Simulation summary

| crystal | symmetry | case | functional | remark | result |
|---|---|---|---|---|---|
| pristine (111) facet of Ir | - | ordered monolayer of the carboxylic acid C13H23F3O2 (R-COOH → RCOO* + ½ H2, R = 12,12,12-trifluorododecyl), molecules packed at 3.93 per nm², 1 to a cell | rev-vdW-DF2 | - | no. of gauche bonds in tails 0 per cell; average number of bonds to the surface 2 per molecule; mean molecule–substrate oxygen–iridium bond distance 2.11 Å |
| Si0.5Ge0.5(100)-(2×1), with one H on each dimer atom, then modified (H replaced by Cl: 6.5 per nm²) | - | recoil ejection of SiCl from the surface, kick along the outward normal to the group SiCl as a whole, which has 3 Si-Ge bonds to the surface and whose Si lies 2.03 Å below the highest atom, 1.22 nm² cell at 0 K | PBEsol on r2SCAN geometries | not checked against measurements | unrelaxed removal energy of neutral SiCl (all atoms fixed) 5.48 eV |
| a-InGaZnO<sub>4</sub> cooled at a rate of 270 × 10¹² K/s | - | O atom (of a hydroxyl; neighbours Ga at 1.85 Å (which has 4 O), Zn at 2.00 Å (4 O); H at 0.974 Å; 0.97 Å from the defect) at interstitial H (charge +1; as a hydroxyl; nearest metals Ga at 2.4 Å, Zn at 2.5 Å, Ga at 3.2 Å, Ga at 3.3 Å and In at 3.4 Å), broadening width 1 eV, energies corrected to reproduce the experimental peak in ZnO | r2SCAN with a full core hole | such values missed their lab check; a learned potential made the glass | leading-edge position of the O K-edge XAS at σ<sub>abs</sub> = 0.25 Mb 533.97 eV; centroid energy of the O K-edge absorption spectrum between 528 and 548 eV 539.50 eV; energy of the absorption maximum in the single-peaked O K-edge spectrum 536.6 eV |
| the gas-phase protolysis AlH(CH3)2 + HN(CH3)2 → Al(N(CH3)2)(CH3)2 + H2 | - | - | PBE0-D3(BJ)//ωB97X-D3(BJ) | the same calculation in ωB97M-V missed its lab check on activation energies | enthalpy of activation at 298 K (singlet pathway, from separated reactants) -17.4 kJ mol⁻¹ |
| GaSb | F-43m | under a constant hydrostatic pressure of 8 GPa, in shear on (111) along [11-2], other stresses relaxed, stress and strain counted from the hydrostatic state | r2SCAN meta-GGA | - | minimum eigenvalue of the acoustic tensor at 17.5% shear strain 5.8 GPa |
| the reaction SiH2Cl2* → SiHCl2* + H* on Si-terminated TaSi2(10-12) precovered with 9.2 Cl per nm² | - | 1.53 nm² cell | harmonic transition-state theory on rev-vdW-DF2 | this method missed its lab check on clean surfaces' barriers; the surface itself rearranges; the layer rearranges into a lower form than its reference; it may split as it lands; the layer has a lower arrangement that the search missed; the barrier may be too high, as the path starts above the reactants' lowest state; counts from the reactant's rearranged layer; the top may be too high, as its layer is in a higher form than the reactant's; may include a further rebuilding of the surface; the layer is metastable | log10(k<sub>1</sub>/s⁻¹), forward step, T = 200 °C -13.4; log10(k<sub>1</sub>/s⁻¹), forward step, T = 300 °C -9.0; log10(k<sub>1</sub>/s⁻¹), forward step, T = 400 °C -5.9 |
| diamond cubic Si | No. 227 | complex of substitutional Se and substitutional Zn, total magnetic moment 1 μB for q = +1 and 0 μB for q = 0 | HSE06 + one-dimensional multiphonon theory | from an extrapolated curve; such values missed their lab check badly, and real capture can be far faster | direct multiphonon hole capture cross-section at 300 K, charge state 0 1.5e-14 cm²; direct multiphonon hole capture cross-section at 150 K, charge state 0 2e-14 cm²; direct multiphonon hole capture cross-section at 450 K, charge state 0 1.2e-14 cm²; nonradiative hole capture coefficient at 300 K, direct multiphonon emission, for a centre initially in charge state 0 2.3e-07 cm³/s; activation energy of the hole capture cross section near 300 K for charge state 0 -0.01 eV |
| bare C54-TiSi2(001) | - | N atom (in C9H24N3Ti; bonded to 2 C and Ti, and to Ti of the surface) of reacted Ti(NEtMe)4 (split into C9H24N3Ti (on Si and Ti) and C3H8N (on Ti)), coverage 0.64 per nm² | r2SCAN on r2SCAN+rVV10 geometries | the thin slab distorts; the surface is metastable, as it has a lower form; other products may be lower | ground-state partial charge on N from Bader analysis -1.27 e; Bader charge on core-ionised N, counting the hole's positive charge -1.21 e; change in adsorbate Bader electron population from the ground state to the core-hole state (overestimates electron transfer) 0.61 |
| HCl adsorbed on Ni-terminated δ-Ni2Si(100) (axes b < a < c) precovered with 3.8 SiCl per nm² | - | 1.05 nm² cell | rev-vdW-DF2 | this method missed its lab check on clean surfaces | E<sub>ads</sub> (negative if bound) -0.72 eV |
| CH<sub>3</sub>OH* dissociation into CH<sub>3</sub>* and OH* on Ru(10-15) with 5.9 preadsorbed C<sub>2</sub>H<sub>5</sub> per nm² | - | periodic surface cell of 1.35 square nanometres | rev-vdW-DF2 | this method missed its lab check on clean surfaces' barriers; the layer rearranges into a higher form than its reference, and a lower one may exist; the layer rearranges into a lower form than its reference; the layer has a lower arrangement that the search missed; the search may have missed a lower arrangement of the layer | transition-state energy relative to the separately adsorbed products 1.86 eV |
| hydrolysis of the Ge–O bond in the GeO<sub>2</sub> cluster model Ge(OH)<sub>3</sub>-OGe(OH)<sub>3</sub> by H2O in aqueous solution | - | neat H₂O, associative path, 2 added explicit H₂O | PBE0-D3(BJ)/SMD//B3LYP-D4 | this method missed its lab check; the change with temperature is unreliable | base-10 logarithm of the per-bond Eyring rate (s⁻¹) in neat water at 80 °C 3.0; base-10 logarithm of the per-bond Eyring rate (s⁻¹) in neat water at 160 °C 2.8 |
| 4H-SiC | - | complex of Si-site Al and C-site Cl, 4H polytype, charge -1, spin 1/2, on the hexagonal site of C and the quasi-cubic site of Si, about C1 symmetry, nucleus: Si with 4 C at 1.88 to 1.90 Å and 1 Si at 2.63 Å, 2.63 Å from the atom with the most spin | HSE06 hybrid DFT | the isotropic part lacks core polarization | ²⁹Si isotropic hyperfine coupling constant -14.2 MHz; anisotropic ²⁹Si hyperfine constant b (A∥ = a + 2b) -1.31 MHz |
| cubic ordered In<sub>0.25</sub>Al<sub>0.75</sub>As | No. 215 | In-site C, ordered alloy | HSE06 hybrid DFT | - | shortest C–As bond length, q = +1 2.10 Å; off-center distance of the C dopant, charge state +1 0.04 Å; shortest C–As bond length, q = 0 2.16 Å; off-center distance of the C dopant, charge state 0 0.02 Å; shortest C–As bond length, q = -1 2.23 Å; off-center distance of the C dopant, charge state -1 0.01 Å |
| H_i in a-In-Hf-O (In:Hf = 5:1) | - | N = 155 atoms, sample 4 | r2SCAN meta-GGA | a learned potential made the glass; the activation energy is too high, to judge by measurements on In-Ga-Zn oxides | long-range E<sub>m</sub> from the lowest-energy site in the +1 charge state 1.28 eV |
| gaseous GaCp3 | - | name: tris(cyclopentadienyl)gallium | binary-encounter-Bethe (BEB) theory on Hartree-Fock orbitals with an ωB97M-V threshold | not checked against measurements | total EI cross section (70 eV) 35.6 Å²; total EI cross section (100 eV) 34.5 Å²; total EI cross section (200 eV) 27.4 Å²; total EI cross section (500 eV) 16.2 Å²; total EI cross section (1000 eV) 9.89 Å² |
| Os | P63/mmc | free-standing 1.08 nm thick (0001) film, 5 atomic layers, with 7.7 H atoms/nm² adsorbed in an ordered layer on the top face, 300 K, current along [11-20] | PBEsol on rescaled r2SCAN geometries | not checked against measurements | G<sub>ball</sub>/W (ΔE<sub>F</sub> = -0.2 eV) 16.7 G₀/nm; G<sub>ball</sub>/W (ΔE<sub>F</sub> = -0.1 eV) 18.0 G₀/nm; G<sub>ball</sub>/W (ΔE<sub>F</sub> = +0.1 eV) 18.4 G₀/nm; G<sub>ball</sub>/W (ΔE<sub>F</sub> = +0.2 eV) 18.8 G₀/nm |
| polar orthorhombic HfO<sub>2</sub> | No. 29 | Hf-site W, total magnetic moment 3 μB for q = -1 and 2 μB for q = -2 | HISS | one charge is never the lowest (negative U); this method missed its lab check | trap level E<sub>t</sub> − E<sub>v</sub> (-1/-2) 6.16 eV; trap depth E<sub>c</sub> − E<sub>t</sub> (-1/-2) 0.81 eV |
| bare TiN(100) surface | - | surface Ti atom (bonded to 5 N, and to Cl of the adsorbate; level with the adsorbate-free surface's top heavy atom) beside reacted SiH3Cl (split into SiH3 (on N and Ti) and Cl (on Ti)), coverage = 0.86/nm2 | RPBE ΔSCF on r2SCAN+rVV10 geometries | its lab check passed, but had no case like this; its calibration, in a metal, may not carry over; other products may be lower | Ti 2p3/2 core-level binding energy relative to E<sub>F</sub> (calibrated against one experimental peak) 454.91 eV |
| diamond-cubic Ge | - | complex of substitutional P and substitutional Sb, total magnetic moment 0 μB for q = +2 and 1 μB for q = +1 | HSE06 hybrid DFT | one charge is never the lowest (negative U); the pair isn't bound at some charges; such barriers missed their lab check, and real ones can be far lower | classical hole-capture energy barrier from the crossing of the configuration-coordinate curves, initial charge +1 0.04 eV |
| hydroxylated α-cristobalite SiO<sub>2</sub>(101) (single silanols, 4.9 OH/nm²) | - | band of the O-H stretch of weakly hydrogen-bonded OH bonded to Si (2 modes per cell) at the reacting site before the step O-HfCl3* + N2H4 → O-HfCl2(NHNH2)* + HCl (earlier: HfCl4 binds at O-H and loses Cl as HCl), slab model with a cell area of 1.6 nm² | rev-vdW-DF2 | not checked against measurements | infrared band strength per cell for out-of-plane polarisation 77 km/mol |
| bare nickel (100) facet | - | etch step HF(g) → F (on 2 Ni) + H (on 2 Ni) (HF breaking its H-F bond), in-plane supercell area: 0.96 nm2 | r2SCAN+rVV10 | not checked against measurements | pre-reaction adsorption energy, negative for a bound state -0.33 eV; reaction energy referenced to the separated reactants -1.40 eV |
| diamond(111), with one H on each top C atom | - | etch step (*C)3CH + Cl(g) → (*C)3C• + HCl(g) (Cl• taking H), 0.88 nm² cell | r2SCAN+rVV10 | this method missed its lab check on barriers; no saddle was found; semilocal DFT tends to lower or remove radicals' barriers; the gas has taken charge in one state, which semilocal DFT tends to put too low | reaction barrier with respect to the adsorbed reactant 1.03 eV |
| a bilayer of HfSSe (S-Hf-Se from the bottom) on SnS2 in AbC BaC stacking | - | sites lettered from the bottom, anions in capitals, strained to a common lattice | r2SCAN+rVV10 | not checked against measurements | Γ-point valence band edge referenced to the upper vacuum level -6.119 eV; proportion of the valence-band-edge state localised in layer 1 from the bottom 0.00 %; proportion of the valence-band-edge state localised in layer 2 from the bottom 100 %; CBM energy at the M point referenced to the top-surface vacuum level -5.242 eV; fraction of the CBM probability density in layer 1 from the bottom 99 %; fraction of the CBM probability density in layer 2 from the bottom 1 % |
| wurtzite ZnS with Cd on 41.7% of the cation sites | - | stress-free, one quasi-random Zn28Cd20S48 cell, uniform polarization reversal through the layered hexagonal structure | DFT-LDA | not checked against measurements | polarization reversal barrier 288.0 meV per formula unit; E<sub>reversed</sub> − E<sub>initial</sub> (dopants fixed in place) -0.2 meV per formula unit; P<sub>s</sub> = ΔP/2 along the c axis 61.3 μC/cm² |